β-Si3N4(0001) with 6.0 Si-H and 6.0 NH per nm² and adsorbed H2O, undissociated, 0.67 molecules/nm²; RPA@PBEsol//r2SCAN+rVV10 (remark: not checked against measurements); adsorption energy (negative if bound): -0.25 eV
AlMe2Cl on clean GaSb(110), undissociated, 0.63 molecules/nm²; ωB97M-V//r2SCAN+rVV10 (remark: the same calculation in r2SCAN+rVV10 missed its lab check; counts from the monomer, though the vapour can be largely dimers); adsorption energy (negative if bound): -1.44 eV
Ga(acac)3 on α-Al2O3(0001) bearing 15.3 nm⁻² bridging OH, undissociated, 0.73 molecules/nm²; ωB97M-V//r2SCAN+rVV10 (remark: not checked against measurements); adsorption energy (negative if bound): -1.20 eV
XeF2(ads) on a-SiO2, Si-CH3 site density 4.1 /nm², undissociated, 0.69 molecules/nm²; HSE06-D3//r2SCAN+rVV10 (remark: not checked against measurements; one small patch, and a learned potential made the glass; at best metastable, as a reacted form is lower in r2SCAN+rVV10); adsorption energy (negative if bound): -0.45 eV
Si(OEt)4 adsorbed on Mo(110), with half a layer of O in threefold hollows (2×1), undissociated, 0.89 molecules/nm²; r2SCAN+rVV10 (remark: not checked against measurements; at best metastable, as a reacted form is lower in r2SCAN+rVV10); adsorption energy (negative if bound): -1.71 eV
MeCHO adsorbed on Si(100)-(2×1), with one OH and one H on each dimer, and every OH on the same side of the row, undissociated, 0.85 molecules/nm²; ωB97M-V//r2SCAN+rVV10 (remark: not checked against measurements; at best metastable, as a reacted form is lower in r2SCAN+rVV10); adsorption energy (negative if bound): -0.58 eV
Cl-precovered Rh(111) (6.0 Cl per nm²) with adsorbed CH3CH2OH, slab area 1.01 × 10⁻¹⁴ cm² per cell; RPBE//rev-vdW-DF2 (remark: the same calculation in rev-vdW-DF2 missed its lab check on clean surfaces); adsorption energy (negative if bound): 0.00 eV; change in adsorption energy from the clean surface (positive if weaker): -0.05 eV
MeCHO adsorbed on bare α-MoO3(010), undissociated, 0.77 molecules/nm²; HSE06-D3//r2SCAN+rVV10 (remark: at best metastable, as a reacted form is lower in r2SCAN+rVV10); adsorption energy (negative if bound): -0.36 eV
GaMe3 adsorbed on hydroxylated bixbyite In2O3(111), with 3.4 bridging OH per nm², undissociated, 0.56 molecules/nm²; HSE06-D3//r2SCAN+rVV10 (remark: not checked against measurements; at best metastable, as a reacted form is lower in r2SCAN+rVV10); adsorption energy (negative if bound): -1.56 eV
C2H6 adsorbed on bare TiSi2(001), Strukturbericht type C54, undissociated, 0.64 molecules/nm²; rev-vdW-DF2 (remark: not checked against measurements; the thin slab distorts; the surface is metastable, as it has a lower form); adsorption energy (negative if bound): -0.40 eV
CHF3 adsorbed on bare rutile-phase TiO2(110), undissociated, 0.87 molecules/nm²; rev-vdW-DF2//r2SCAN+rVV10 (remark: not checked against measurements; depends on the slab's thickness); adsorption energy (negative if bound): -0.48 eV
NiCp2 adsorbed on bare Ru(0001), undissociated, 0.99 molecules/nm²; r2SCAN+rVV10 (remark: this method missed its lab check; partly dissociated, with a bond stretched by over 18%); adsorption energy (negative if bound): -3.86 eV
NH2 adsorbed on fluorinated monoclinic HfO2(001) with 7.6 bridging F per nm², undissociated, 0.95 molecules/nm²; rev-vdW-DF2//r2SCAN+rVV10 (remark: not checked against measurements; one of several forms of this termination; the surface is metastable, as it has a lower form); adsorption energy (negative if bound): -1.26 eV
HBr adsorbed on hydroxylated bixbyite Y2O3(111), with 3.1 bridging OH per nm², coverage 0.52 per nm², intact; rev-vdW-DF2//r2SCAN+rVV10 (remark: not checked against measurements; at best metastable, as a reacted form is lower in r2SCAN+rVV10); adsorption energy (negative if bound): -0.33 eV
Zn-precovered Ir(111) (15.5 Zn per nm²) with adsorbed H2, slab area 1.03 × 10⁻¹⁴ cm² per cell; optB88-vdW//rev-vdW-DF2 (remark: the same calculation in rev-vdW-DF2 missed its lab check on clean surfaces); adsorption energy (negative if bound): -0.05 eV; change in adsorption energy from the clean surface (positive if weaker): 0.01 eV
Cl2 on the hydroxylated (0001) surface of hexagonal La2O3 carrying 10.0 OH groups per nm², undissociated, 0.83 molecules/nm²; HSE06-D3//r2SCAN+rVV10 (remark: not checked against measurements; one of several forms of this termination; the surface is metastable, as it has a lower form; at best metastable, as a reacted form is lower in r2SCAN+rVV10; a bond of the surface opens); adsorption energy (negative if bound): -0.75 eV
hexafluoroacetylacetone (enol) adsorbed on Si0.5Ge0.5(100)-(2×1), with one H on each dimer atom, undissociated, 0.82 molecules/nm²; rev-vdW-DF2//r2SCAN+rVV10 (remark: not checked against measurements; one random arrangement of the alloy; at best metastable, as a reacted form is lower in r2SCAN+rVV10); adsorption energy (negative if bound): -0.34 eV
RuCp2 adsorbed on a free monolayer of MoS2, undissociated, 0.72 molecules/nm²; rev-vdW-DF2//r2SCAN+rVV10 (remark: not checked against measurements); adsorption energy (negative if bound): -0.44 eV
EtI adsorbed on bare monoclinic WO3(001), undissociated, 0.92 molecules/nm²; HSE06-D3//r2SCAN+rVV10 (remark: not checked against measurements); adsorption energy (negative if bound): -0.91 eV
InMe3/Ta(110) adsorption system with no coadsorbates, undissociated, 0.81 molecules/nm²; r2SCAN+rVV10 (remark: this method missed its lab check; at best metastable, as a reacted form is lower in r2SCAN+rVV10); adsorption energy (negative if bound): -2.56 eV
Al(111) with adsorbed CO and no other surface species or termination layer, undissociated, 0.91 molecules/nm²; vdW-DF2 (remark: the same calculation in r2SCAN+rVV10 missed its lab check); adsorption energy (negative if bound): -0.23 eV
EtOH adsorbed on fluorinated monoclinic ZrO2(-111), with 18.0 F per nm², coverage 0.75 per nm², intact; rev-vdW-DF2//r2SCAN+rVV10 (remark: not checked against measurements; the surface is metastable, as it has a lower form; a bond of the surface opens); adsorption energy (negative if bound): -1.20 eV